amorphous Si3N4 with surface densities of 4.3 NH2 and 4.3 NH per nm², bis(tert-butylimido)bis(dimethylamido)molybdenum adsorbed on a full inhibitor layer of acetic acid (bound by AcOH + NH2* → C2H3O2* + NH3; 4.3 per nm²), 1.16 nm² of surface per supercell | transition-state theory on ωB97M-V//r2SCAN+rVV10 (remark: not checked against measurements; crowded by its periodic images; one patch of a glass that a learned potential made; the slab has a lower form; with estimated vibrations) | Arrhenius activation energy of molecular desorption (250 °C): 0.96 eV | log10 of the rate constant of molecular desorption in s⁻¹ (150 °C): 8.3 | log10 of the rate constant of molecular desorption in s⁻¹ (250 °C): 10.5 | log10 of the rate constant of molecular desorption in s⁻¹ (350 °C): 11.9
methylated a-SiO2 (SiOCH model) with 2.8 Si-CH3 and 1.4 OH per nm², (benzene)(1,3-cyclohexadiene)ruthenium adsorbed on a full inhibitor layer of bis(dimethylamino)dimethylsilane (bound by SiMe2(NMe2)2 + H* → SiC4H12N* + C2H7N; 0.7 per nm²), 1.45 nm² of surface per supercell | transition-state theory on HSE06-D3(BJ)//r2SCAN+rVV10 (remark: not checked against measurements; one patch of a glass that a learned potential made; the slab may have a lower form; with estimated vibrations) | Arrhenius activation energy of molecular desorption (250 °C): 0.65 eV | log10 of the rate constant of molecular desorption in s⁻¹ (150 °C): 10.1 | log10 of the rate constant of molecular desorption in s⁻¹ (250 °C): 11.6 | log10 of the rate constant of molecular desorption in s⁻¹ (350 °C): 12.6
a-HfO2 with a surface OH coverage of 6.7 per nm², tricarbonyl(trimethylenemethane)ruthenium adsorbed on a full inhibitor layer of (dimethylamino)trimethylsilane (bound by SiMe3(NMe2) + H* → SiC3H9* + C2H7N; 2.5 per nm²), less one molecule per cell,, 1.19 nm² of surface per supercell | transition-state theory on r2SCAN+rVV10 (remark: not checked against measurements; one patch of a glass that a learned potential made; with estimated vibrations) | Arrhenius activation energy of molecular desorption (250 °C): 0.66 eV | log10 of the prefactor of molecular desorption in s⁻¹ (250 °C): 17.6 | log10 of the rate constant of molecular desorption in s⁻¹ (150 °C): 9.6 | log10 of the rate constant of molecular desorption in s⁻¹ (250 °C): 11.2 | log10 of the rate constant of molecular desorption in s⁻¹ (350 °C): 12.2
bare Ru(0001), ethanethiol adsorbed, 1.01 nm² cell | transition-state theory on rev-vdW-DF2//r2SCAN+rVV10 (remark: this method missed its lab check on desorption) | Arrhenius activation energy of molecular desorption (250 °C): 1.60 eV | log10 of the rate constant of molecular desorption in s⁻¹ (150 °C): -1.7 | log10 of the rate constant of molecular desorption in s⁻¹ (250 °C): 2.0 | log10 of the rate constant of molecular desorption in s⁻¹ (350 °C): 4.4 | log10 of the rate constant of molecular desorption in s⁻¹ (450 °C): 6.2
Cu native-oxide surrogate, Cu2O(100) with 5.6 bridging OH per square nanometer, (dimethylamino)trimethylsilane adsorbed, 1.43 nm² of surface per supercell | transition-state theory on rev-vdW-DF2//r2SCAN+rVV10 (remark: not checked against measurements) | Arrhenius activation energy of molecular desorption (250 °C): 0.75 eV | log10 of the rate constant of molecular desorption in s⁻¹ (150 °C): 8.8 | log10 of the rate constant of molecular desorption in s⁻¹ (250 °C): 10.5 | log10 of the rate constant of molecular desorption in s⁻¹ (350 °C): 11.7 | log10 of the rate constant of molecular desorption in s⁻¹ (450 °C): 12.5
amorphous Al2O3 with 7.2 OH per nm², dicarbonyl(methylcyclopentadienyl)(nitrosyl)molybdenum adsorbed on a full inhibitor layer of acetic acid (bound by AcOH + OH* → C2H3O2* + H2O; 5.4 per nm²), less one molecule per cell,, 1.11 nm² cell | transition-state theory on ωB97M-V//r2SCAN+rVV10 (remark: not checked against measurements; one patch of a glass that a learned potential made; the reference layer relaxed to a lower form; the slab has a lower form; with estimated vibrations) | Arrhenius activation energy of molecular desorption (250 °C): 0.94 eV | log10 of the rate constant of molecular desorption in s⁻¹ (150 °C): 6.6 | log10 of the rate constant of molecular desorption in s⁻¹ (250 °C): 8.8 | log10 of the rate constant of molecular desorption in s⁻¹ (350 °C): 10.2
clean molybdenum (110) surface, benzoic acid adsorbed, 1.12 nm² of surface per supercell | transition-state theory on rev-vdW-DF2//r2SCAN+rVV10 (remark: this method missed its lab check on desorption) | Arrhenius activation energy of molecular desorption (250 °C): 3.84 eV | log10 of the rate constant of molecular desorption in s⁻¹ (150 °C): -25.9 | log10 of the rate constant of molecular desorption in s⁻¹ (250 °C): -17.1 | log10 of the rate constant of molecular desorption in s⁻¹ (350 °C): -11.2 | log10 of the rate constant of molecular desorption in s⁻¹ (450 °C): -6.9
clean TiN(100) surface, MoOCl4 adsorbed on a full inhibitor layer of acetylacetone (enol) (bound by Hacac → C5H7O2* + ½ H2; 3.4 per nm²), 1.78 nm² of surface per supercell | transition-state theory on r2SCAN+rVV10 (remark: not checked against measurements; each molecule is taken to wait as the bound ion; its electronic state is in doubt; the adsorbed precursor is ionized, so this holds only at about one per cell; with estimated vibrations) | Arrhenius activation energy of molecular desorption (400 °C): 2.59 eV | log10 of the prefactor of molecular desorption in s⁻¹ (400 °C): 16.6 | log10 of the rate constant of molecular desorption in s⁻¹ (250 °C): -8.4 | log10 of the rate constant of molecular desorption in s⁻¹ (400 °C): -2.8 | log10 of the rate constant of molecular desorption in s⁻¹ (550 °C): 0.7
clean tungsten (110) surface, MoO2Cl2 adsorbed, 1.13 nm² of surface per supercell | transition-state theory on optB88-vdW//r2SCAN+rVV10 (remark: not checked against measurements; the adsorbed molecule has a nearly broken bond) | Arrhenius activation energy of molecular desorption (250 °C): 4.46 eV | log10 of the rate constant of molecular desorption in s⁻¹ (150 °C): -35.1 | log10 of the rate constant of molecular desorption in s⁻¹ (250 °C): -24.9 | log10 of the rate constant of molecular desorption in s⁻¹ (350 °C): -18.0 | log10 of the rate constant of molecular desorption in s⁻¹ (450 °C): -13.1
Co(0001) precovered with one monolayer of H in threefold fcc hollows, butanethiol adsorbed, 0.84 nm² of surface per supercell | transition-state theory on r2SCAN+rVV10 (remark: not checked against measurements) | Arrhenius activation energy of molecular desorption (250 °C): 0.48 eV | log10 of the prefactor of molecular desorption in s⁻¹ (250 °C): 16.7 | log10 of the rate constant of molecular desorption in s⁻¹ (150 °C): 10.9 | log10 of the rate constant of molecular desorption in s⁻¹ (250 °C): 12.0 | log10 of the rate constant of molecular desorption in s⁻¹ (350 °C): 12.7
a-TiO2 with a surface OH coverage of 4.1 per nm², HfCl4 adsorbed on a full inhibitor layer of 3-hexyne (bound by hexyne + H* → C6H11*; 2.7 per nm²), 1.46 nm² of surface per supercell | transition-state theory on optB88-vdW//r2SCAN+rVV10 (remark: not checked against measurements; one patch of a glass that a learned potential made; with estimated vibrations) | Arrhenius activation energy of molecular desorption (250 °C): 1.83 eV | log10 of the rate constant of molecular desorption in s⁻¹ (150 °C): -4.0 | log10 of the rate constant of molecular desorption in s⁻¹ (250 °C): 0.2 | log10 of the rate constant of molecular desorption in s⁻¹ (350 °C): 3.0
bare Cu(111), RuO4 adsorbed on a full inhibitor layer of methanesulfonic acid (bound by MeSO3H → CH3SO3* + ½ H2; 5.4 per nm²), less one molecule per cell,, 1.48 nm² cell | transition-state theory on r2SCAN+rVV10 (remark: not checked against measurements; the inhibitors move aside, over an unknown barrier; the reference layer relaxed to a lower form; with estimated vibrations) | Arrhenius activation energy of molecular desorption (250 °C): 2.02 eV | log10 of the prefactor of molecular desorption in s⁻¹ (250 °C): 17.0 | log10 of the rate constant of molecular desorption in s⁻¹ (150 °C): -7.1 | log10 of the rate constant of molecular desorption in s⁻¹ (250 °C): -2.5 | log10 of the rate constant of molecular desorption in s⁻¹ (350 °C): 0.7
a-Ta2O5 with a surface OH coverage of 4.7 per nm², HfCl4 adsorbed on a full inhibitor layer of butanethiol (bound by BuSH + OH* → C4H9S* + H2O; 3.1 per nm²), 1.27 nm² of surface per supercell | transition-state theory on HSE06-D3(BJ)//r2SCAN+rVV10 (remark: not checked against measurements; one patch of a glass that a learned potential made; the slab has a lower form; with estimated vibrations) | Arrhenius activation energy of molecular desorption (250 °C): 1.65 eV | log10 of the rate constant of molecular desorption in s⁻¹ (150 °C): -2.2 | log10 of the rate constant of molecular desorption in s⁻¹ (250 °C): 1.6 | log10 of the rate constant of molecular desorption in s⁻¹ (350 °C): 4.1
hydroxylated w-ZnO(0001) with 5.6 bridging OH nm⁻², RuO4 adsorbed, 1.08 nm² of surface per supercell | transition-state theory on rev-vdW-DF2//r2SCAN+rVV10 (remark: not checked against measurements; includes a rearrangement of the surface; the polar slab has an unscreened field) | Arrhenius activation energy of molecular desorption (250 °C): 0.83 eV | log10 of the rate constant of molecular desorption in s⁻¹ (150 °C): 7.4 | log10 of the rate constant of molecular desorption in s⁻¹ (250 °C): 9.3 | log10 of the rate constant of molecular desorption in s⁻¹ (350 °C): 10.6 | log10 of the rate constant of molecular desorption in s⁻¹ (450 °C): 11.5
OH-covered wurtzite CoO(0001) (5.7 bridging OH/nm²) as a model for the native oxide on Co, tetrakis(dimethylamido)hafnium adsorbed on a full inhibitor layer of aniline (bound by aniline + OH* → C6H6N* + H2O; 3.6 per nm²), 1.40 nm² of surface per supercell | transition-state theory on optB88-vdW//r2SCAN+rVV10 (remark: not checked against measurements; this method nearly closes the oxide's gap; with estimated vibrations) | Arrhenius activation energy of molecular desorption (250 °C): 0.92 eV | log10 of the rate constant of molecular desorption in s⁻¹ (150 °C): 8.2 | log10 of the rate constant of molecular desorption in s⁻¹ (250 °C): 10.3 | log10 of the rate constant of molecular desorption in s⁻¹ (350 °C): 11.7
OH-terminated a-MoO3 (4.1 OH/nm²) as a model for molybdenum native oxide, aniline adsorbed, 1.46 nm² of surface per supercell | transition-state theory on r2SCAN+rVV10 (remark: not checked against measurements; an electron probably moves on adsorption; one patch of a glass that a learned potential made; the adsorbed molecule is an ion) | Arrhenius activation energy of molecular desorption (250 °C): 1.02 eV | log10 of the prefactor of molecular desorption in s⁻¹ (250 °C): 16.6 | log10 of the rate constant of molecular desorption in s⁻¹ (150 °C): 4.3 | log10 of the rate constant of molecular desorption in s⁻¹ (250 °C): 6.7 | log10 of the rate constant of molecular desorption in s⁻¹ (350 °C): 8.3 | log10 of the rate constant of molecular desorption in s⁻¹ (450 °C): 9.4
clean platinum (111) surface, MoO2Cl2 adsorbed on a full inhibitor layer of aniline (bound by aniline → aniline*; 1.8 per nm²), less one molecule per cell,, 1.67 nm² of surface per supercell | transition-state theory on optB88-vdW//r2SCAN+rVV10 (remark: not checked against measurements; with estimated vibrations) | Arrhenius activation energy of molecular desorption (400 °C): 1.67 eV | log10 of the rate constant of molecular desorption in s⁻¹ (250 °C): 1.3 | log10 of the rate constant of molecular desorption in s⁻¹ (400 °C): 4.9 | log10 of the rate constant of molecular desorption in s⁻¹ (550 °C): 7.1